DFT results

Formula; System; Theory; Remark; Result
aqueous oxidation of the Ge-Ge bond of GeH2(GeH3)-GeH3 (a cluster model of germanium) by H2O2 with HCl; 3 extra explicit H2O, preassociated etchant at 1 mol/L, concerted oxidation; r2SCAN-D4/SMD//B3LYP-D4; "this method missed its lab check; ωB97M-V's barriers for Ge and SiGe are far above those from measured etch rates"; "Gibbs energy barrier at 25 °C (largest rise from the reactants or any minimum reached first) 102.6 kJ/mol; log10 of the Eyring rate per bond in s⁻¹ (25 °C, 1 mol/L of preassociated etchant) -5.2"
reaction in which H2O2 oxidizes the Si-Si bond of the silicon model cluster SiH2(OH)-SiH2F in water; 3 more waters included explicitly, 1 mol dm⁻³ etchant, oxidation proceeds stepwise; LC-ωPBE-D3(BJ)/SMD//B3LYP-D4; this method missed its lab check; "Gibbs energy barrier at 25 °C (largest rise from the reactants or any minimum reached first) 83.5 kJ/mol; log10 of the Eyring rate per bond in s⁻¹ (25 °C, 1 mol/L of etchant) -1.8"
the aqueous cleavage of the Zn-O bond of Zn(OH)(H2O)2-OGa(OH)2(H2O) (a cluster model of an oxide of In, Ga, Zn or Sn, such as IGZO or ITO) by HF2⁻; 3 further explicit waters, etchant at 1 mol/L, an alternative to the lowest path found, a path on which the metal first binds the new group; LC-ωPBE-D3(BJ)/SMD//B3LYP-D4; "this method missed its lab check; the metal has fewer neighbors than in many solids, so may react far more easily than its film; the metal may hold too few waters; ωB97M-V's barriers on metals are below measured ones; forms with a further bridge, which can be much lower, were left out"; Gibbs energy barrier at 25 °C (largest rise from the reactants or any minimum reached first) 27.6 kJ/mol
aqueous cleavage of the Si-O bond of Si(CH3)3-OSi(OH)3 (a cluster model of a silylated oxide or low-k film) by OH⁻ with N(CH3)4⁺; microsolvated by 3 additional H2O, c(preassociated etchant) = 1 mol/L, associative path; ωB97M-V/C-PCM//B3LYP-D4; this method missed its lab check; "Gibbs energy barrier at 25 °C (largest rise from the reactants or any minimum reached first) 87.5 kJ/mol; log10 of the Eyring rate per bond in s⁻¹ (25 °C, 1 mol/L of preassociated etchant) -2.5"
In–P oxidation by H2O2(aq) in InP modeled as the InCl2(H2O)-PH2 cluster; 3 more waters included explicitly, 1 mol dm⁻³ etchant, oxidation proceeds stepwise; PBE0-D3(BJ)/SMD//B3LYP-D4; "this method missed its lab check; the metal has fewer neighbors than in many solids, so may react far more easily than its film; the metal may hold too few waters; ωB97M-V's barriers on metals are below measured ones"; "Gibbs energy barrier at 25 °C (largest rise from the reactants or any minimum reached first) 104.7 kJ/mol; log10 of the Eyring rate per bond in s⁻¹ (25 °C, 1 mol/L of etchant) -5.5"
wet-etch step in which NH3 in water breaks the Ge-Si bond of the SiGe cluster model Ge(SiH3)(OH)2-SiH3; with 3 extra explicit water molecules and 1 M etchant, via an associative route other than the lowest route identified; ωB97M-V/C-PCM//B3LYP-D4; "this method missed its lab check; ωB97M-V's barriers for Ge and SiGe are far above those from measured etch rates"; Gibbs energy barrier at 25 °C (largest rise from the reactants or any minimum reached first) 143.7 kJ/mol
Si–Ge bond cleavage in Si(GeH3)(OH)2-GeH3 (SiGe cluster model) by HF2⁻ and NH4⁺ in aqueous solution; microsolvated by 3 additional H2O, c(preassociated etchant) = 1 mol/L, associative path; r2SCAN-D4/SMD//B3LYP-D4; "this method missed its lab check; ωB97M-V's barriers for Ge and SiGe are far above those from measured etch rates"; "Gibbs energy barrier at 25 °C (largest rise from the reactants or any minimum reached first) 40.1 kJ/mol; log10 of the Eyring rate per bond in s⁻¹ (25 °C, 1 mol/L of preassociated etchant) 5.8"
Si–N bond rupture upon NH3 attack on the silicon nitride model compound Si(NHSiH3)2(OH)-NHSiH3 in aqueous media; with 3 extra explicit water molecules and 1 M etchant, via an associative route other than the lowest route identified; LC-ωPBE-D3(BJ)/SMD//B3LYP-D4; "this method missed its lab check; ωB97M-V's Si-N barriers are far below those from measured etch rates"; Gibbs energy barrier at 25 °C (largest rise from the reactants or any minimum reached first) 100.8 kJ/mol
wet-etch step in which HF in water breaks the Ge-Sn bond of the GeSn cluster model GeH3-SnH3; 3 additional explicit water molecules, 1 M etchant, direct pathway without adduct formation; LC-ωPBE-D3(BJ)/SMD//B3LYP-D4; this method missed its lab check; "Gibbs energy barrier at 25 °C (largest rise from the reactants or any minimum reached first) 154.4 kJ/mol; log10 of the Eyring rate per bond in s⁻¹ (25 °C, 1 mol/L of etchant) -14.3"
aqueous Ge(SiH3)(OH)2-SiH3 + HF2⁻ reaction (Ge–Si cleavage, SiGe cluster model); 1 further explicit water, etchant at 1 mol/L, associative path; ωB97M-V/C-PCM//B3LYP-D4; "this method missed its lab check; rough, as its top isn't a saddle; with so few waters the separated reactants lie too high, so the etchant seems too reactive; ωB97M-V's barriers for Ge and SiGe are far above those from measured etch rates"; "Gibbs energy barrier at 25 °C (largest rise from the reactants or any minimum reached first) 124.7 kJ/mol; log10 of the Eyring rate per bond in s⁻¹ (25 °C, 1 mol/L of etchant) -9.0"
reaction in which H2O2 oxidizes the Si-Si bond of the silicon model cluster SiF3-SiH3 in water; 3 more waters included explicitly, 1 mol dm⁻³ etchant, oxidation proceeds stepwise; PBE0-D3(BJ)/SMD//B3LYP-D4; this method missed its lab check; "Gibbs energy barrier at 25 °C (largest rise from the reactants or any minimum reached first) 47.7 kJ/mol; log10 of the Eyring rate per bond in s⁻¹ (25 °C, 1 mol/L of etchant) 4.4"
H3PO4-promoted Si–N bond cleavage by H2O in aqueous solution at a Si(OH)-NH corner of the silicon nitride model cage Si4(NH)6 (H on the other corners); with 3 extra explicit water molecules and 1 M etchant, via an associative route other than the lowest route identified; PBE0-D3(BJ)/SMD//B3LYP-D4; "this method missed its lab check; ωB97M-V's Si-N barriers are far below those from measured etch rates"; Gibbs energy barrier at 25 °C (largest rise from the reactants or any minimum reached first) 40.6 kJ/mol
the aqueous cleavage of the Sn-O bond of Sn(OH)3-OSn(OH)3 (a cluster model of SnO2) by HF2⁻; no further explicit waters, etchant at 1 mol/L, an alternative to the lowest path found, a path on which the metal first binds the new group; ωB97M-V/C-PCM//B3LYP-D4; "this method missed its lab check; the metal has fewer neighbors than in many solids, so may react far more easily than its film; the metal may hold too few waters; with so few waters the separated reactants lie too high, so the etchant seems too reactive; ωB97M-V's barriers on metals are below measured ones; forms with a further bridge, which can be much lower, were left out"; Gibbs energy barrier at 25 °C (largest rise from the reactants or any minimum reached first) 122.7 kJ/mol
the aqueous cleavage of the Si-C bond of SiF3-CH3 (a cluster model of a low-k organosilicate) by HF; 6 further explicit waters, etchant at 1 mol/L, an alternative to the lowest path found, associative path; LC-ωPBE-D3(BJ)/SMD//B3LYP-D4; this method missed its lab check; Gibbs energy barrier at 25 °C (largest rise from the reactants or any minimum reached first) 148.7 kJ/mol
acid hydrolysis of the Si–C bond in Si(OH)3-CH2SiH3 (a cluster model of SiC or SiCO) by H3O⁺ in aqueous solution; 3 extra explicit H2O, [etchant] = 1 M, direct, adduct-free alternative to the lowest pathway found; ωB97M-V/C-PCM//B3LYP-D4; "this method missed its lab check; probably too high, as the hydronium must stay beside the bond"; Gibbs energy barrier at 25 °C (largest rise from the reactants or any minimum reached first) 160.1 kJ/mol
acid hydrolysis of the Si–C bond in SiF3-CH(SiH3)2 (a cluster model of SiC or SiCO) by H3O⁺ in aqueous solution; explicit solvation by 3 further H2O, 1 mol dm⁻³ etchant, by an associative mechanism; PBE0-D3(BJ)/SMD//B3LYP-D4; "this method missed its lab check; probably too high, as the hydronium must stay beside the bond"; "Gibbs energy barrier at 25 °C (largest rise from the reactants or any minimum reached first) 186.7 kJ/mol; log10 of the Eyring rate per bond in s⁻¹ (25 °C, 1 mol/L of etchant) -19.9"
the aqueous cleavage of the Si-O bond of Si(CH2NH2)(OH)2-OSiH3 (a cluster model of a low-k film or a silane's monolayer) by HF with H3O⁺; 3 further explicit waters, etchant at 1 mol/L, its parts already together, associative path; LC-ωPBE-D3(BJ)/SMD//B3LYP-D4; this method missed its lab check; "Gibbs energy barrier at 25 °C (largest rise from the reactants or any minimum reached first) 22.2 kJ/mol; log10 of the Eyring rate per bond in s⁻¹ (25 °C, 1 mol/L of preassociated etchant) 8.9"
aqueous cleavage of the Si-O bond of Si(OH)2-O in the ring Si(OH)2O(SiH2O)3 (a cluster model of SiO2) by water (helped by H3PO4); explicit solvation by 3 further H2O, 1 mol dm⁻³ etchant, by an associative mechanism; r2SCAN-D4/SMD//B3LYP-D4; this method missed its lab check; "Gibbs energy barrier at 25 °C (largest rise from the reactants or any minimum reached first) 86.1 kJ/mol; log10 of the Eyring rate per bond in s⁻¹ (25 °C, 1 mol/L of etchant) -2.3"
wet-etch step in which HCl in water breaks the In-N bond of the InN cluster model In(OH)F(H2O)-NHIn(OH)2(H2O); 3 additional explicit water molecules, 1 M preassociated etchant, incoming ligand binds to the metal first; PBE0-D3(BJ)/SMD//B3LYP-D4; "this method missed its lab check; the metal has fewer neighbors than in many solids, so may react far more easily than its film; the metal may hold too few waters; ωB97M-V's barriers on metals are below measured ones; forms with a further bridge, which can be much lower, were left out"; "Gibbs energy barrier at 25 °C (largest rise from the reactants or any minimum reached first) 65.9 kJ/mol; log10 of the Eyring rate per bond in s⁻¹ (25 °C, 1 mol/L of preassociated etchant) 1.2"
water attack that cleaves the Ti–N bond of the oxidized titanium nitride surface model Ti(OH)3-NHTi(OH)3 in an aqueous medium; hydrolyzed in pure water, 3 more waters included explicitly; PBE0-D3(BJ)/SMD//B3LYP-D4; "this method missed its lab check; the metal has fewer neighbors than in many solids, so may react far more easily than its film; the metal may hold too few waters; ωB97M-V's barriers on metals are below measured ones; forms with a further bridge, which can be much lower, were left out"; "Gibbs energy barrier at 25 °C (largest rise from the reactants or any minimum reached first) 17.8 kJ/mol; log10 of the Eyring rate per bond in s⁻¹ (25 °C, in pure water) 9.7"
aqueous Si–O cleavage reaction between NH2OH (reacting at its O site) and Si(OH)2F-OSiH3 (a molecular model of SiO2); with 3 extra explicit water molecules and 1 M etchant, via an associative route other than the lowest route identified; r2SCAN-D4/SMD//B3LYP-D4; this method missed its lab check; Gibbs energy barrier at 25 °C (largest rise from the reactants or any minimum reached first) 73.4 kJ/mol
the aqueous oxidation of the Si-H bond of Si(OSiH3)2(SiH3)-H (a cluster model of silicon's native oxide) by H2O2; 3 further explicit waters, etchant at 1 mol/L, multistep oxidation; ωB97M-V/C-PCM//B3LYP-D4; this method missed its lab check; "Gibbs energy barrier at 25 °C (largest rise from the reactants or any minimum reached first) 122.3 kJ/mol; log10 of the Eyring rate per bond in s⁻¹ (25 °C, 1 mol/L of etchant) -8.6"
aqueous cleavage of the Si-O bond of Si(SiH3)3-OH (a cluster model of silicon) by HF with H3O⁺; adduct-free direct pathway, 1 M etchant as a preformed complex, 3 added explicit waters; r2SCAN-D4/SMD//B3LYP-D4; this method missed its lab check; "Gibbs energy barrier at 25 °C (largest rise from the reactants or any minimum reached first) 51.9 kJ/mol; log10 of the Eyring rate per bond in s⁻¹ (25 °C, 1 mol/L of preassociated etchant) 3.7"
the aqueous cleavage of the Si-H bond of Si(SiH3)(PH2)(OH)-H (a cluster model of silicon with phosphorus) by HF; 3 further explicit waters, etchant at 1 mol/L, an alternative to the lowest path found, associative path; ωB97M-V/C-PCM//B3LYP-D4; "this method missed its lab check; a structure keeps a stray imaginary mode"; Gibbs energy barrier at 25 °C (largest rise from the reactants or any minimum reached first) 78.3 kJ/mol
the aqueous cleavage of the Si-O bond of Si(OPO(OH)2)(OSiH3)2-OSiH3 (a cluster model of SiO2) by HF with H3O⁺; 3 further explicit waters, etchant at 1 mol/L, its parts already together, associative path; PBE0-D3(BJ)/SMD//B3LYP-D4; this method missed its lab check; "Gibbs energy barrier at 25 °C (largest rise from the reactants or any minimum reached first) 47.3 kJ/mol; log10 of the Eyring rate per bond in s⁻¹ (25 °C, 1 mol/L of preassociated etchant) 4.5"
the aqueous cleavage of the Si-N bond of Si(OSiH3)2(OH)-NHSiH3 (a cluster model of silicon oxynitride) by HF; 3 further explicit waters, etchant at 1 mol/L, an alternative to the lowest path found, associative path; ωB97M-V/C-PCM//B3LYP-D4; "this method missed its lab check; ωB97M-V's Si-N barriers are far below those from measured etch rates"; Gibbs energy barrier at 25 °C (largest rise from the reactants or any minimum reached first) 62.6 kJ/mol
the aqueous cleavage of the Si-C bond of Si(OH)2F-CH3 (a cluster model of a low-k organosilicate) by water; 3 further explicit waters, in pure water, direct path with no adduct; ωB97M-V/C-PCM//B3LYP-D4; this method missed its lab check; "Gibbs energy barrier at 25 °C (largest rise from the reactants or any minimum reached first) 190.6 kJ/mol; log10 of the Eyring rate per bond in s⁻¹ (25 °C, in pure water) -20.6"
aqueous Si–O bond hydrolysis in the SiGe oxide cluster model SiF3-OGe(OH)3; associative route in pure H₂O, 3 explicit waters in addition to the reactants; ωB97M-V/C-PCM//B3LYP-D4; this method missed its lab check; "Gibbs energy barrier at 25 °C (largest rise from the reactants or any minimum reached first) 32.7 kJ/mol; log10 of the Eyring rate per bond in s⁻¹ (25 °C, in pure water) 7.1"
aqueous etch step in which water breaks the Si-H bond of SiGe (modeled as the cluster SiH(GeH3)2-H); direct mechanism in pure water, no adduct, 3 extra explicit H2O; LC-ωPBE-D3(BJ)/SMD//B3LYP-D4; this method missed its lab check; "Gibbs energy barrier at 25 °C (largest rise from the reactants or any minimum reached first) 131.1 kJ/mol; log10 of the Eyring rate per bond in s⁻¹ (25 °C, in pure water) -10.2"
aqueous In(OH)2(H2O)-NHIn(OH)2(H2O) + OH⁻ reaction (In–N cleavage, InN cluster model); 3 extra explicit H2O, [etchant] = 1 M, hydrolysis pathway; ωB97M-V/C-PCM//B3LYP-D4; "this method missed its lab check; the metal has fewer neighbors than in many solids, so may react far more easily than its film; the metal may hold too few waters; ωB97M-V's barriers on metals are below measured ones; forms with a further bridge, which can be much lower, were left out"; "Gibbs energy barrier at 25 °C (largest rise from the reactants or any minimum reached first) 50.7 kJ/mol; log10 of the Eyring rate per bond in s⁻¹ (25 °C, 1 mol/L of etchant) 3.9"
Si–N bond rupture upon H3PO4 attack on the silicon nitride model compound Si(NH2)F2-NHSiH3 in aqueous media; explicit solvation by 3 further H2O, 1 mol dm⁻³ etchant, by an associative mechanism; ωB97M-V/SMD//B3LYP-D4; "this method missed its lab check; probably overstates the barrier, as another protonated group would leave first; ωB97M-V's Si-N barriers are far below those from measured etch rates"; "Gibbs energy barrier at 25 °C (largest rise from the reactants or any minimum reached first) 40.2 kJ/mol; log10 of the Eyring rate per bond in s⁻¹ (25 °C, 1 mol/L of etchant) 5.8"
Y–O bond cleavage in YF2(H2O)-OY(OH)2(H2O) (a cluster model of Y2O3) by F⁻ in aqueous solution; alternative path (not the lowest found) with the incoming ligand adding to the metal first, 3 extra explicit waters, 1 M etchant; LC-ωPBE-D3(BJ)/SMD//B3LYP-D4; "this method missed its lab check; the metal has fewer neighbors than in many solids, so may react far more easily than its film; the metal may hold too few waters; ωB97M-V's barriers on metals are below measured ones; forms with a further bridge, which can be much lower, were left out"; Gibbs energy barrier at 25 °C (largest rise from the reactants or any minimum reached first) 45.6 kJ/mol